PET-OMat-S (machine-learned potential) run on FeNi2Co (space group P4/mmm) finished: volume = 11.0 Å³/atom
GFN1-xTB (tight binding) run on Al3GaIn2P6 (space group P31m) finished: volume = 23.1 Å³/atom
PBE+D3(BJ) run on Sb4S3Se3 (space group P2/m) finished: volume = 25.7 Å³/atom
MACE-MPA-0 (machine-learned potential) run on W2ReO9 (space group P-3m1) finished: volume = 14.1 Å³/atom